Simulation summary

We ran DFT-r2SCAN on Li2BaSiS4 (space group I-42m) and found that its mass density is 2.90 g/cm^3, its decomposition energy (negative if stable) is -9 meV atom⁻¹ and its E_coh is 4.31 eV/atom.